crystal; symmetry; system; method; result
WMoAl10; P312, No. 149; uniaxial strain ε = +1% along [11-20]; PBEsol; "electronic density of states near the Fermi level (within about 0.4 eV) 0.193 states/eV per atom; elastic strain energy 0.964 meV atom⁻¹; uniaxial stress (tension positive) 2.130 GPa"
Ti2WAl5; Pmm2, No. 25; +1% (001) biaxial strain; PBE; calculated VBM–CBM gap 0.00 eV